Formula	System	Method	Remark	Result
polar o-phase (Pca21) Hf0.5Zr0.5O2(001) with RuAl(110) top and bottom contacts shorted together	8 cation planes thick, ordered alloy, CsCl-type RuAl strained to fit the film, abrupt single-domain model, polarization counted from cubic fluorite, with 1 O added for each outermost cation at its top interface, at the bottom electrode	TASK on r2SCAN+rVV10 geometries	the same calculation in r2SCAN+rVV10 missed its lab check; an electrode reconstructed; includes any change in the interface's bonding	ferroelectric modulation of the electron barrier height (polarisation away from minus towards the electrode) -0.16 eV
t-PbZr0.5Ti0.5O3(001) (space group P4mm) between TiC(001) electrodes in short circuit	17 cation planes thick, ending in PbO, ordered alloy, rock-salt TiC strained to fit the film, abrupt single-domain model	PBEsol on r2SCAN+rVV10 geometries	the same calculation in r2SCAN+rVV10 missed its lab check; the electrode is strained by up to 7.7%; a band edge is near the Fermi level in r2SCAN+rVV10, so carriers may spill into the film; includes any change in the interface's bonding	ferroelectric modulation of the electron barrier height (polarisation away from minus towards the electrode) 1.31 eV
short-circuited MoN/wz-Al0.86Sc0.14N/MoN heterostructure (N-terminated electrodes, all layers (0001)-oriented)	single-domain ordered alloy film of 8 cation planes, less abundant cation in zigzag chains, atomically sharp contacts to NiAs-type MoN strained to the film	TASK on r2SCAN+rVV10 geometries	the same calculation in r2SCAN+rVV10 missed its lab check; an electrode reconstructed; sensitive to spin; includes any change in the interface's bonding	ferroelectric modulation of the electron barrier height (polarisation away from minus towards the electrode) -0.83 eV
short-circuited Mo(110)/Pca2_1-Hf0.5Zr0.5O2(001)/Mo(110) heterostructure	8 cation planes thick, ordered alloy, bcc Mo strained to fit the film, abrupt single-domain model, polarization counted from cubic fluorite, with Ta in place of all the outermost cations and 1/2 O added for each outermost cation at its top interface, at the bottom electrode	PBEsol with a finer k-mesh on r2SCAN+rVV10 geometries	the same calculation in r2SCAN+rVV10 missed its lab check; includes any change in the interface's bonding	ferroelectric modulation of the electron barrier height (polarisation away from minus towards the electrode) 0.10 eV
shorted FeCAP made of (001)-oriented Pca21 HfO2 and (111)-oriented, titanium-terminated TiN electrodes	8 cation planes thick, rock-salt TiN strained to fit the film, abrupt single-domain model, polarization counted from cubic fluorite, with 1/2 O added and 1/2 H added for each outermost cation at its top interface, at the bottom electrode	RPBE on r2SCAN+rVV10 geometries	the same calculation in r2SCAN+rVV10 missed its lab check; includes any change in the interface's bonding	ferroelectric modulation of the electron barrier height (polarisation away from minus towards the electrode) -0.16 eV
short-circuited Mo(110)/Pca2_1-HfO2(001)/Mo(110) heterostructure	8 cation planes thick, bcc Mo strained to fit the film, abrupt single-domain model, polarization counted from cubic fluorite, with 1 O removed for each outermost cation at its top interface, at the top electrode	r2SCAN+rVV10	this method missed its lab check; includes any change in the interface's bonding	ferroelectric modulation of the electron barrier height (polarisation away from minus towards the electrode) 1.03 eV; eff. screening length 0.088 Å
wurtzite-phase Al0.67Sc0.33N(0001) layer between two molybdenum (110) contacts held at the same potential	8 cation planes thick, ordered alloy with zigzag chains of the rarer cation, bcc Mo strained to fit the film, abrupt single-domain model, with Pt in place of the metal of the electrode's first plane at its top interface, at the top electrode	PBEsol with a finer k-mesh on r2SCAN+rVV10 geometries	the same calculation in r2SCAN+rVV10 missed its lab check; an electrode reconstructed; includes any change in the interface's bonding	ferroelectric modulation of the electron barrier height (polarisation away from minus towards the electrode) 0.16 eV
short-circuited Nb(110)/Pca2_1-ZrO2(001)/Nb(110) heterostructure	monodomain film of 8 cation layers, body-centered cubic niobium strained to match it, abrupt interfaces, cubic fluorite as the nonpolar reference	LDA on r2SCAN+rVV10 geometries	the same calculation in r2SCAN+rVV10 missed its lab check; includes any change in the interface's bonding	ferroelectric modulation of the electron barrier height (polarisation away from minus towards the electrode) 0.16 eV